Simulation summary

## SrPd₂AuGe [#129]
r2SCAN results
small-sphere absorption in water over the 400–700 nm range: 21 μm²/μm³
small-sphere absorption in water over the 700–1350 nm range: 5.6 μm²/μm³

## Y₂Pd₆Si [#166]
r2SCAN results
small-sphere absorption in water over the 400–700 nm range: 16 μm²/μm³
small-sphere absorption in water over the 700–1350 nm range: 6.2 μm²/μm³

## Mg₅Zn₂In [#140]
r2SCAN results
small-sphere absorption in water over the 400–700 nm range: 7.2 μm²/μm³
small-sphere absorption in water over the 700–1350 nm range: 1.7 μm²/μm³

## Ta₂PtAl [#71]
r2SCAN results
small-sphere absorption in water over the 400–700 nm range: 14 μm²/μm³
small-sphere absorption in water over the 700–1350 nm range: 3.9 μm²/μm³